According to r²SCAN+rVV10 fit to orders, CrSeBr in Pmmn has a magnon bandwidth W from a fit to the energies of magnetic configurations of 80 meV, a Weiss constant from a fit to ordered spin states of 336 K and a MFA critical temperature from a fit to different magnetic orderings of 336 K. According to DFT-HSE06, Ru$_2$BaO$_6$ in P$\bar{3}$1m has a computed minimum direct energy gap of 2.27 eV. At the r²SCAN+rVV10 level, GaSb$_3$O$_6$ in P$\bar{1}$ shows an average volume per atom of 16.0 Å3/atom. At the r²SCAN+U+rVV10 level, Pb$_4$Fe$_3$ScO$_{16}$B$_4$ in P2$_1$/c shows a shear modulus G of 37 GPa and a Young's modulus (Y) of 97 GPa.